Q: What does r2SCAN+rVV10 give for a single Nb adatom on bare InP(110) (including any reaction with the surface) (remark: this method missed its lab check; may include a change of the surface itself; an atom lies within the surface; it reacts with the surface, and a lower structure may well be missing)?
A: The adatom adsorption energy vs. free atom, sign chosen so that positive means bound is 5.67 eV.

Task: estimate the GGA-PBEsol result for a single Mg atom adsorbed on TiN(111) with a complete O overlayer at the bulk-continuation N sites (unreacted with the surface) (remark: the same calculation in r2SCAN+rVV10 missed its lab check; an idealized termination).
Answer: adatom adsorption energy vs. free atom, sign chosen so that positive means bound 2.63 eV

Task: estimate the r2SCAN+rVV10 result for a single Mn adatom on monolayer MoTe2 (unreacted with the surface) (remark: this method missed its lab check; an atom lies within the surface).
Answer: adatom adsorption energy vs. free atom, sign chosen so that positive means bound 2.42 eV

Task: estimate the r2SCAN+rVV10 result for a single Pd adatom on α-cristobalite SiO2(101) with 4.9 F per nm² (unreacted with the surface) (remark: this method missed its lab check; an atom lies within the surface).
Answer: adatom adsorption energy vs. free atom, sign chosen so that positive means bound 0.97 eV

Q: What does r2SCAN+rVV10 give for an individual titanium atom on otherwise adsorbate-free germanium (100) with rows of buckled dimers forming a p(2×2) structure (including any reaction with the surface) (remark: this method missed its lab check; an atom lies within the surface; it reacts with the surface, and a lower structure may well be missing)?
A: The adatom adsorption energy vs. free atom, sign chosen so that positive means bound is 5.12 eV.